Simulation summary

Q: What does MACE-MPA-0 (machine-learned potential) give for Zr2Al (I4/mcm) (remark: without LO-TO splitting)?
A: The highest optical phonon frequency at Γ is 237 1/cm.

Q: What does DFT (r2SCAN) give for triclinic ScBi₂SbS₆ (P1, triclinic) (+1.2% axial strain in the [001] direction) (remark: without LO-TO splitting)?
A: The highest optical phonon frequency at Γ is 355 1/cm.

Task: estimate the Stillinger-Weber (force field) result for trigonal HgCd₂S₂Te (P3m1, trigonal) (remark: without LO-TO splitting).
Answer: highest optical phonon frequency at Γ 361 1/cm

Q: What does DFT (r2SCAN) give for rhombohedral MgLa₂FeO₆ (R3̄, rhombohedral) (remark: doubtful; without LO-TO splitting)?
A: The highest optical phonon frequency at Γ is 684 1/cm.